First-principles data

Formula & Space group & Case & Method & Result \\
\hline
Pb7S4Se3 & C2/m & neutral S vacancy (site 2 of 2), 42-atom cell & HSE06 & average nearest-neighbor outward relaxation at the defect site -0.061 Å; maximum displacement of a host atom from its unrelaxed position 0.083 Å \\
LuBi2O4At & P4/mmm & Sn substituting for Bi, 1 in 8 & HSE06 & theoretical largest gap near E_F 0.994 eV; theoretical highest occupied to lowest unoccupied eigenvalue gap 0.000 eV \\